Calculated properties

IrCo7Si8 (No. 146), point defect Fe_Co (site 3 of 3), site fraction 1/14 | PET-OMat-S (machine-learned potential) | substitution energy 0.17 eV
KTlTe2 (No. 140), point defect Sb_Te, site fraction 1/16 | optB86b-vdW (remark: doubtful: it includes the strain energy of another functional's geometry) | substitution energy 1.34 eV
gallium monophosphide (No. 136), point defect N_P, site fraction 1/16 | r²SCAN | substitution energy 0.78 eV
Ti4Pt3NiGe4 (No. 38), point defect P_Ge (next to 4 Pt), site fraction 1/8 | r²SCAN | substitution energy 0.39 eV
MgCu2O3 (No. 59), point defect As_O (4-fold site), site fraction 1/24 | HSE | substitution energy 4.72 eV
Ba2Sn3S8 (No. 12), point defect Br_S (site 2 of 3), site fraction 1/16 | MACE-MPA-0 (machine-learned potential) | substitution energy -0.92 eV
ZnGa2SiAs4 (No. 121), point defect In_Ga, site fraction 1/10 | r2SCAN+rVV10 | substitution energy 0.32 eV
VCo2Si3 (R3m), Ni substituting for Co (next to 7 Si and 1 V), 1 in 8 | LDA (remark: doubtful: it includes the strain energy of another functional's geometry) | substitution energy -0.01 eV
ZrSnPtS6 (No. 156), point defect Ta_Zr, site fraction 1/4 | MACE-MPA-0 (machine-learned potential) (remark: doubtful: it includes the strain energy of another functional's geometry) | substitution energy 1.51 eV
antiperovskite Ba3SnO (No. 221), point defect Se_O, site fraction 1/8 | LDA | substitution energy 3.84 eV
Pd3In (No. 221), point defect As_In, site fraction 1/8 | r²SCAN | substitution energy 0.98 eV
Ag2In2STe3 (No. 5), point defect O_S, site fraction 1/4 | r2SCAN+rVV10 | substitution energy -0.42 eV
Ca3Pd9B2Sn (No. 164), point defect Cd_Ca (12-fold site), site fraction 1/6 | HSE (remark: doubtful: it includes the strain energy of another functional's geometry) | substitution energy 1.12 eV
Ba2IrAgN (P4/mmm), C substituting for N, 1 in 6 | GGA-PBEsol | substitution energy 1.72 eV
TiMo3S4Se4 (No. 156), point defect Br_S (site 1 of 4), site fraction 1/16 | r2SCAN+D3(BJ)-ATM | substitution energy 1.33 eV
molybdenum mononitride (No. 156), point defect Cd_Mo, site fraction 1/18 | r²SCAN | substitution energy 1.91 eV
CdZnSe2 (No. 122), point defect S_Se, site fraction 1/16 | r2SCAN+D4 (remark: doubtful: it includes the strain energy of another functional's geometry) | substitution energy -0.27 eV
WAlO4 (No. 12), point defect Pd_Al, site fraction 1/8 | r2SCAN+D3(BJ) | substitution energy 7.81 eV
Rh3In (No. 139), point defect Ge_In, site fraction 1/8 | PET-OMAD-S (machine-learned potential) | substitution energy -0.53 eV
4H-SiC (P63mc), B substituting for C (site 2 of 2), 1 in 16 | GGA-PBEsol (remark: doubtful) | substitution energy 2.06 eV
magnesium boronitride (No. 123), point defect Sb_B, site fraction 1/8 | LDA (remark: doubtful: it includes the strain energy of another functional's geometry) | substitution energy 5.85 eV
KN2O2SF5 (No. 11), point defect Se_S, site fraction 1/4 | rVV10 | substitution energy 0.44 eV
GaAl3P2Sb2 (No. 8), point defect Se_P (next to 2 Al and 2 Ga), site fraction 1/12 | MACE-MPA-0 (machine-learned potential) | substitution energy 0.00 eV
monocalcium silicate-walstromite, point defect Sr_Ca (site 1 of 3), site fraction 1/6 | SevenNet-0 (machine-learned potential) | substitution energy 0.17 eV
CaSc2Pt3 (No. 123), point defect Cd_Ca, site fraction 1/4 | SCAN+rVV10 (remark: doubtful: it includes the strain energy of another functional's geometry) | substitution energy 1.17 eV
KNbO3 (Amm2), Ca substituting for K, 1 in 6 | GGA-PBEsol | substitution energy -1.97 eV
Ni6In2C (No. 123), point defect Ge_C, site fraction 1/4 | r²SCAN | substitution energy 0.71 eV
Ca4OCl6 (No. 186), point defect F_O, site fraction 1/4 | r²SCAN | substitution energy 2.03 eV
Hf3Ta2NbC6 (P3m1), V substituting for Ta (site 1 of 2), 1 in 6 | PET-OMat-S (machine-learned potential) | substitution energy 0.81 eV
CuCr2O4 (I41/amd), Ag substituting for Cu, 1 in 4 | AM05 (remark: doubtful: it includes the strain energy of another functional's geometry) | substitution energy 1.00 eV
BaMgCu2 (No. 166), point defect Pb_Mg, site fraction 1/8 | r²SCAN | substitution energy -0.41 eV
Ba4SeTe3 (No. 47), point defect S_Te (site 2 of 2), site fraction 1/12 | HSE | substitution energy -0.38 eV